First-principles data

- Cu₂V (Cmcm): WC density of states within about 0.4 eV of the Fermi level 0.912 states/eV per atom
- Al₈RhTi₂ (P4/mmm): SCAN density of states within about 0.4 eV of the Fermi level 0.428 states/eV per atom
- AuHf₃ (Pm-3n): BEEF-vdW density of states within about 0.4 eV of the Fermi level 1.021 states/eV per atom
- Al₅As₆BiIn₂ (R3m): TASK density of states within about 0.4 eV of the Fermi level 0.069 states/eV per atom
- Cu₂S₂Te₂V (Cmm2): r2SCAN+D3(BJ) density of states within about 0.4 eV of the Fermi level 0.478 states/eV per atom, highest zone-centre vibration of the computed cell 489.7 cm⁻¹, energy of mixing from Cu2VS4 and Cu2VTe4 in the P-42m structure -24.63 meV/atom
- TaVNi6 (Cmmm): SCAN+rVV10 density of states within about 0.4 eV of the Fermi level 0.594 states/eV per atom
- TaW₄ (P-1): optB86b-vdW density of states within about 0.4 eV of the Fermi level 0.404 states/eV per atom
- CoFeGe₄Mn₂Y₂ (C222): DFT-LDA density of states within about 0.4 eV of the Fermi level 0.795 states/eV per atom, spin polarisation near the Fermi level -16.26 %